crystal, space group, theory, result
tetragonal Ca2AgFeO3Se, P4/nmm, r2SCAN shifted to the HSE06 gap, n(E ⊥ c) at 589 nm 2.65; refractive index nc at 589 nm 2.66
triclinic AsI3F6, P-1, HSE06, theoretical bandgap energy 2.32 eV
CrB-type SrGe, -, r2SCAN, NN Ge–Ge separation 2.64 Å; nearest-neighbour bond length d(Sr–Ge) 3.28 Å
monoclinic Pb2ScPaO6, C2/m, r2SCAN, theoretical smallest valence-to-conduction band separation at the same k-point 2.37 eV; theoretical band gap in the presence of spin-orbit coupling 1.99 eV
monoclinic VSbF2, C2/m, r2SCAN, mean V spin moment together with the spin it induces in its surroundings 2.81 μB
tetragonal SrY2Au2, P4/mbm, r2SCAN, Drude plasma frequency 2.75 eV; root-mean-square Fermi velocity 2.92 ×10⁵ m/s; resistivity–mean free path product (ρλ) 21.0 ×10⁻¹⁶ Ω m²; lowest plasma frequency ωp 2.57 eV; highest plasma frequency ωp in any direction 3.08 eV; best-axis ρλ 17.5 ×10⁻¹⁶ Ω m²
triclinic Li8Mn2Pa2O11, P1, r2SCAN+U, elastic constant C44 39.6 GPa; elastic constant C55 38.7 GPa; elastic constant C66 48.7 GPa; elastic constant C14 -3.4 GPa; elastic constant C15 4.9 GPa; elastic constant C16 2.0 GPa
rhombohedral Y8AuSe4S3, R-3m, r2SCAN, (ρλ)_max (worst transport axis) 30.6 ×10⁻¹⁶ Ω m²
Ti4Mn2In5, P2/m, r2SCAN, largest sphere-integrated spin magnetisation 3.00 μB
orthorhombic Pt3Ga2Sb, Cmcm, r2SCAN, Pt 5d projected DOS at the Fermi level (states/eV per Pt atom) 0.25; Ga 4s projected DOS at the Fermi level (states/eV per Ga atom) 0.071; Ga 4p projected DOS at the Fermi level (states/eV per Ga atom) 0.35; Sb 5s projected DOS at the Fermi level (states/eV per Sb atom) 0.084; Sb 5p projected DOS at the Fermi level (states/eV per Sb atom) 0.47
Sr2LaSbO6, P21/c, r2SCAN, elastic constant C11 197 GPa; elastic constant C12 113 GPa; elastic constant C13 80.2 GPa; elastic constant C22 211 GPa; elastic constant C23 75.5 GPa; elastic constant C33 226 GPa
monoclinic Ba6Sb2PCl3, C2/m, r2SCAN+rVV10, "number of electrons in occupied 5p states per Ba atom 6.0; barium 5p band centre (filled states only, valence band top at zero) -13.23 eV; number of electrons in occupied 5s states per Sb atom 1.8; antimony 5s band centre (filled states only, valence band top at zero) -7.30 eV; number of electrons in occupied 5p states per Sb atom 5.0; antimony 5p band centre (filled states only, valence band top at zero) -0.46 eV"
HoPaN2Se, I4mm, r2SCAN, protactinium electric field gradient (Vzz) 51.9 ×10²¹ V/m²; EFG asymmetry (Pa) 0.00; nitrogen electric field gradient (Vzz) 1.19 ×10²¹ V/m²; EFG asymmetry (N) 0.61; modulus of the nitrogen nuclear quadrupole coupling e²Qq/h 0.587 MHz; N NQR frequency ν_NQR (highest line) 0.530 MHz
monoclinic BaAu2In5, C2/m, r2SCAN, average QTAIM charge of Ba 1.31 e; average QTAIM charge of Au -1.13 e; average QTAIM charge of In 0.19 e
orthorhombic FeCo6Al5, Cmmm, r2SCAN, logarithmic derivative of the magnetic moment with respect to volume 1.44; modulus of hydrostatic compression 180 GPa
orthorhombic Ca2FeGaO5, Pnma, r2SCAN+U shifted to the HSE06 gap, real part of the refractive index for E ∥ a at 589 nm 2.02; nb(589 nm) 1.96; refractive index nc at 589 nm 2.04
rhombohedral Y3Co2Ni7, R-3m, r2SCAN, modulus of hydrostatic compression 125 GPa
tetragonal K2NbCl6, P4/mnc, r2SCAN+rVV10, effective density of states in the valence band at 300 K 6e+19 cm^-3; energy offset ΔE to the next same-spin valence band 0.15 eV; absolute energy difference between the majority- and minority-spin VBMs 2.58 eV
Pd8In2S, P4/mmm, r2SCAN, B0 158 GPa
C4H4BrKN2O3, P21/c, r2SCAN+rVV10, ratio of bulk modulus to shear modulus 2.53; speed of longitudinal sound waves 3.75 km s⁻¹; transverse elastic wave velocity vt 1.91 km s⁻¹; average sound velocity 2.14 km s⁻¹; Debye temperature θD 275 K; lower limit of lattice thermal conductivity 0.79 W/(m K)
trigonal HgHfS2, P3m1, r2SCAN+rVV10, average QTAIM atomic volume of Hg 35.8 Å³; average QTAIM atomic volume of Hf 11.9 Å³; average QTAIM atomic volume of S 27.1 Å³
monoclinic BaO2, P21/c, r2SCAN, valence-band separation Ev1 − Ev2 0.00 eV
Ca2LaCu9, R-3m, r2SCAN, (ρλ)_max (worst transport axis) 17.8 ×10⁻¹⁶ Ω m²
monoclinic Rb2HgNp3O12, C2/m, r2SCAN, electron DOS effective mass 21 mₑ; effective conduction band density of states (300 K) 2.3e+21 cm^-3; ΔE to next CB (same spin) 0.01 eV; exchange splitting between the conduction band minima of the two spin channels 0.01 eV; mh* (DOS) 19 mₑ; effective density of states in the valence band at 300 K 2.1e+21 cm^-3